DFT results

r²SCAN run on monoclinic U2V2O11 [P21/c, #14] finished: net magnetization = 0.00 Bohr magnetons per atom
r2SCAN+rVV10 run on Li6MgGa2 [R-3m] finished: net magnetization = 0.00 Bohr magnetons per atom
r2SCAN+rVV10 run on rhombohedral BiCu3Te3 [R-3, #148] finished: net magnetization = 0.00 Bohr magnetons per atom
vdW-DF3-opt2 run on rhombohedral InSbTe3 [R3m, #160] finished: net magnetization = 0.00 Bohr magnetons per atom
r²SCAN run on orthorhombic ScPtSi2 [Pnma, #62] finished: net magnetization = 0.00 Bohr magnetons per atom
r2SCAN+rVV10 run on Ir2VTe2 [Pnma] finished: net magnetization = 0.00 Bohr magnetons per atom
r2SCAN+rVV10 run on hexagonal KAu6In4 [P-6m2, #187] finished: net magnetization = 0.00 Bohr magnetons per atom
r²SCAN run on tetragonal Th3Pd12Hg [P4/mmm, #123] finished: net magnetization = 0.00 Bohr magnetons per atom
r²SCAN run on orthorhombic BaAg3Al5 [Cmcm, #63] finished: net magnetization = 0.00 Bohr magnetons per atom
r²SCAN run on hexagonal BaTa4O11 [P6322, #182] finished: net magnetization = 0.00 Bohr magnetons per atom
r2SCAN+rVV10 run on Cu2HgSnTe3Se [Cm] finished: net magnetization = 0.00 Bohr magnetons per atom
r²SCAN run on RhSn2 [Cmce] finished: net magnetization = 0.00 Bohr magnetons per atom
r2SCAN+rVV10 run on orthorhombic Gd3AlO6 [Cmc21, #36] (remark: the magnetic order is undecided) finished: net magnetization = 0.70 Bohr magnetons per atom
r2SCAN+rVV10 run on CuInSnS4 thiospinel [Imma, #74] finished: net magnetization = 0.00 Bohr magnetons per atom
r2SCAN+rVV10 run on trigonal CsK2Sb2Br9 [P-3m1, #164] finished: net magnetization = 0.00 Bohr magnetons per atom
r2SCANh run on monoclinic ZnMnSi2O6 [P21/c, #14] finished: net magnetization = 0.00 Bohr magnetons per atom
r²SCAN run on orthorhombic Li2Ba4Cd3As6 [Cmcm, #63] finished: net magnetization = 0.00 Bohr magnetons per atom
HSE06+D3 run on orthorhombic VSCl [Pmmn, #59] finished: net magnetization = 0.67 Bohr magnetons per atom
r2SCAN+rVV10 run on orthorhombic Ac3AlSe6 [Cmc21, #36] finished: net magnetization = 0.00 Bohr magnetons per atom
r²SCAN run on LiWSbO6 [Pna21] finished: net magnetization = 0.00 Bohr magnetons per atom
HSE06+D3 run on (NH4)8Zr(TeBr6)3Br6 [Pm-3m] finished: net magnetization = 0.00 Bohr magnetons per atom
HSE06+D3 run on monoclinic In3AsSe6 [Cm, #8] finished: net magnetization = 0.00 Bohr magnetons per atom
GGA-PBEsol run on D03 Ta3W finished: net magnetization = 0.00 Bohr magnetons per atom
r2SCAN+rVV10 run on monoclinic Ca2AuP [P21/m, #11] finished: net magnetization = 0.00 Bohr magnetons per atom